First-principles data

With r²SCAN+rVV10, we obtain for Zr<sub>2</sub>PI<sub>2</sub> (#164) a per-atom electron population of the occupied Zr(4d) states of 3.1, an occupied Zr 4d band center relative to the Fermi level of -3.18 eV, a per-atom electron population of the occupied P(3p) states of 3.7, an occupied P 3p band center relative to the Fermi level of -4.36 eV, a per-atom electron population of the occupied I(5p) states of 5.2 and an occupied I 5p band center relative to the Fermi level of -4.31 eV.
Calculations on Ta<sub>2</sub>PdSe<sub>4</sub>S<sub>2</sub> (#12) with r²SCAN+rVV10 yield an imaginary part of the dielectric constant due to interband transitions at 0.5 eV of 5.7, an imaginary part of the dielectric constant due to interband transitions at 0.75 eV of 3.8, an imaginary part of the dielectric constant due to interband transitions at 1 eV of 7.7, an imaginary part of the dielectric constant due to interband transitions at 1.25 eV of 5.4, an imaginary part of the dielectric constant due to interband transitions at 1.5 eV of 6.1 and an imaginary part of the dielectric constant due to interband transitions at 2 eV of 8.0.
With r²SCAN+rVV10 shifted to the HSE06 gap, we obtain for As<sub>2</sub>Te<sub>3</sub>O<sub>11</sub> (#2) a n(0) of 2.00, an optical dielectric constant of 4.00, a refractive index at 589 nm of 2.05, a birefringence Δn at long wavelengths of 0.201, a refractive-index anisotropy at 589 nm of 0.228 and an Abbe number of 27.
Calculations on LiMgHgBi (#216) with r2SCAN meta-GGA yield an E<sub>f</sub> of -0.34 eV per atom.
Calculations on Ag<sub>8</sub>CuF<sub>6</sub> (#2) with r2SCAN meta-GGA yield an Ag 4d projected DOS at the Fermi level (states/eV per Ag atom) of 0.034, a Cu 3d projected DOS at the Fermi level (states/eV per Cu atom) of 0.13 and a F 2p projected DOS at the Fermi level (states/eV per F atom) of 0.036.
Calculations on UHSeBr (#160) with HSE06 hybrid DFT yield a theoretical minimum direct band gap of 2.38 eV.
With r2SCAN meta-GGA, we obtain for parawollastonite (CaSiO<sub>3</sub>) (#14) an elastic constant C<sub>44</sub> of 66.8 GPa, an elastic constant C<sub>55</sub> of 29.9 GPa, an elastic constant C<sub>66</sub> of 45.1 GPa, an elastic constant C<sub>15</sub> of 4.6 GPa, an elastic constant C<sub>25</sub> of -2.7 GPa and an elastic constant C<sub>35</sub> of 11.2 GPa.
Calculations on rock-salt RbF with r2SCAN meta-GGA yield a m*<sub>DOS</sub> (electrons) of 0.48 m₀, a conduction-band effective DOS at 300 K of 8.4e+18 cm^-3, an E<sub>CB2</sub> − E<sub>CB1</sub> of 4.05 eV, an effective mass of a hole (m*<sub>h</sub>) of 3.7 m₀, a hole DOS effective mass of 21 m₀ and a hole effective density of states (Nv) at 300 K of 2.3e+21 cm^-3.
With r2SCAN meta-GGA, we obtain for SbBO<sub>4</sub> (#141) a nearest-neighbour B–O distance of 1.48 angstrom and a nearest-neighbour Sb–O distance of 2.06 angstrom.
With r²SCAN with spin–orbit coupling, we obtain for K<sub>2</sub>CeTe<sub>3</sub>O<sub>12</sub> (#166) an E<sub>g</sub> (r2SCAN+SOC) of 2.15 eV.
Calculations on C2H10N2Nd2O16S4 (P-1) with r²SCAN+rVV10 yield a bulk modulus K of 48 GPa.
Calculations on Ga<sub>2</sub>GeS<sub>4</sub> (#66) with r2SCAN meta-GGA yield an E<sub>f</sub> of -0.53 eV per atom.
Calculations on ZrCrB (#129) with r2SCAN meta-GGA yield a per-atom electron population of the occupied Zr(4d) states of 3.0, an occupied Zr 4d band center relative to the Fermi level of -1.81 eV, a per-atom electron population of the occupied Cr(3d) states of 5.1, an occupied Cr 3d band center relative to the Fermi level of -2.22 eV, a per-atom electron population of the occupied B(2p) states of 2.6 and an occupied B 2p band center relative to the Fermi level of -2.61 eV.
Calculations on Ag12Zn3In (P4/mmm) with r2SCAN meta-GGA yield a reflectivity at 450 nm of 78 %, a reflectivity at 550 nm of 83 %, a reflectivity at 633 nm of 84 % and a reflectivity at 650 nm of 85 %.
With r²SCAN+rVV10, we obtain for K<sub>5</sub>AuO<sub>2</sub>At<sub>2</sub> (#55) an E<sub>f</sub> of -1.33 eV per atom.
With r2SCAN meta-GGA, we obtain for Fe<sub>2</sub>MnGa (#123) a bandwidth of hyperbolic dispersion of 0.00 eV and a mean interband ε″ (800–2500 nm) of 49.